DFT results

MoCl5 adsorbed on a full inhibitor layer of trimethoxy(propyl)silane (bound by Si(nPr)(OMe)3 + H* → SiC5H13O2* + CH4O; 2.8 per nm²), less one molecule per cell, on amorphous SiO2 with 4.1 OH per nm² (1.45 nm² cell) was studied in r2SCAN+rVV10 (remark: one patch of a glass that a learned potential made; the slab has a lower form), where its closest Mo···O contact, Mo of the molecule to O of the surface equals 2.37 Å, its vertical distance of the precursor's Mo above the undisturbed layer's highest heavy atom equals -2.2 Å and its net charge of the adsorbed molecule by Bader charge analysis equals -0.08 e.

MoOF4 adsorbed on model Ru native oxide: disordered RuO₂ overlayer on Ru(0001), 3.8 OH per nm² (1.57 nm² cell) was studied in r2SCAN+rVV10 (remark: a structure isn't fully relaxed; one patch of a glass that a learned potential made; the reference surface relaxed to a lower form), where its closest Mo···O contact, Mo of the molecule to O of the surface equals 1.89 Å, its closest F···Ru contact, F of the molecule to Ru of the surface equals 2.07 Å, its closest F···H contact, F of the molecule to H of the surface equals 1.93 Å, its Δd_max(Mo–F)/d_0 upon adsorption equals 18 % and its net charge of the adsorbed molecule by Bader charge analysis equals -0.33 e.

MoF6 adsorbed on amorphous HfO2 with 6.7 OH per nm² (1.19 nm² cell) was studied in r2SCAN+rVV10 (remark: includes a rearrangement of the surface; one patch of a glass that a learned potential made), where its closest Mo···O contact, Mo of the molecule to O of the surface equals 1.74 Å, its closest F···Hf contact, F of the molecule to Hf of the surface equals 2.13 Å, its closest F···H contact, F of the molecule to H of the surface equals 1.89 Å, its Δd_max(Mo–F)/d_0 upon adsorption equals 17 % and its net charge of the adsorbed molecule by Bader charge analysis equals -0.72 e.

Within r2SCAN+rVV10, MoCl5 adsorbed on OH-terminated amorphous Al₂O₃ (7.2 OH nm⁻²) (1.11 nm² cell) (remark: includes a rearrangement of the surface; one patch of a glass that a learned potential made; the reference surface relaxed to a lower form; the slab has a lower form) is found to have a closest Mo···O contact, Mo of the molecule to O of the surface of 1.84 Å, a closest Cl···Al contact, Cl of the molecule to Al of the surface of 2.63 Å, a closest Cl···H contact, Cl of the molecule to H of the surface of 2.31 Å, a Δd_max(Mo–Cl)/d_0 upon adsorption of 9 % and a net charge of the adsorbed molecule by Bader charge analysis of -0.50 e.

Bis(tert-butylimido)bis(dimethylamido)molybdenum adsorbed on amorphous MoO₃ with 4.1 OH/nm² (model of the native oxide on Mo) (1.46 nm² cell) was studied in r2SCAN+rVV10 (remark: an electron probably moves on adsorption; one patch of a glass that a learned potential made; the adsorbed molecule is an ion), where its closest Mo···O contact, Mo of the molecule to O of the surface equals 2.93 Å, its Δd_max(Mo–N)/d_0 upon adsorption equals 7 % and its net charge of the adsorbed molecule by Bader charge analysis equals 0.98 e.